Simulation summary

Crystal  Symmetry  Method  Result
Sn3Sb2Te  No. 70  r2SCAN+rVV10  ρλ along the worst axis 12.1 ×10⁻¹⁶ Ω m²
NbCoRh  No. 46  DFT-r2SCAN  ρλ along the worst axis 40.4 ×10⁻¹⁶ Ω m²
Nb6MnRu  No. 139  DFT-r2SCAN  ρλ along the worst axis 24.6 ×10⁻¹⁶ Ω m²
Ca3Pt4Zn4  Immm  DFT-r2SCAN  ρλ along the worst axis 22.2 ×10⁻¹⁶ Ω m²
LaSc2Ag2In2  R-3m  DFT-r2SCAN  ρλ along the worst axis 41.5 ×10⁻¹⁶ Ω m²
La6CoRhIn2  No. 2  DFT-r2SCAN  ρλ along the worst axis 26.3 ×10⁻¹⁶ Ω m²
AgSnSb2Te4  No. 10  r2SCAN+rVV10  ρλ along the worst axis 15.3 ×10⁻¹⁶ Ω m²
YSc2HfS6  No. 146  DFT-r2SCAN  ρλ along the worst axis 68.8 ×10⁻¹⁶ Ω m²; spin polarisation of the current 75 %
Tl3Cr2HfSe6  No. 12  DFT-r2SCAN  ρλ along the worst axis 104 ×10⁻¹⁶ Ω m²; spin polarisation of the current 94 %
PtAu2Zn8  No. 12  DFT-r2SCAN  ρλ along the worst axis 13.1 ×10⁻¹⁶ Ω m²
Sr2YCu3O7  Pmmm  DFT-r2SCAN  ρλ along the worst axis 300 ×10⁻¹⁶ Ω m²
AgAu6Sn  No. 187  DFT-r2SCAN  ρλ along the worst axis 15.9 ×10⁻¹⁶ Ω m²
Sc2Pd5Si3  No. 36  DFT-r2SCAN  ρλ along the worst axis 83.8 ×10⁻¹⁶ Ω m²
YAgGa5  No. 123  DFT-r2SCAN  ρλ along the worst axis 16.5 ×10⁻¹⁶ Ω m²
InHf4Te8  No. 166  r2SCAN+rVV10  ρλ along the worst axis 387 ×10⁻¹⁶ Ω m²
FeRh5Pt2  No. 139  DFT-r2SCAN  ρλ along the worst axis 14.4 ×10⁻¹⁶ Ω m²
HfCoGe  No. 62  DFT-r2SCAN  ρλ along the worst axis 40.9 ×10⁻¹⁶ Ω m²; spin polarisation of the current 47 %
Ni(O2)Cl  No. 2  r2SCAN+U+rVV10  ρλ along the worst axis 192 ×10⁻¹⁶ Ω m²; spin polarisation of the current 100 %
SrIrPtGa2  P4/nmm  DFT-r2SCAN  ρλ along the worst axis 24.7 ×10⁻¹⁶ Ω m²
LaCu5Ga2  No. 71  DFT-r2SCAN  ρλ along the worst axis 16.1 ×10⁻¹⁶ Ω m²
HfZr2Pt2  No. 127  DFT-r2SCAN  ρλ along the worst axis 23.0 ×10⁻¹⁶ Ω m²
Hf3Rh2Al3  P-62m  DFT-r2SCAN  ρλ along the worst axis 28.8 ×10⁻¹⁶ Ω m²
Ru3PdGa4  Pmmm  DFT-r2SCAN  ρλ along the worst axis 16.9 ×10⁻¹⁶ Ω m²
LaAu3Zn2  No. 63  DFT-r2SCAN  ρλ along the worst axis 25.5 ×10⁻¹⁶ Ω m²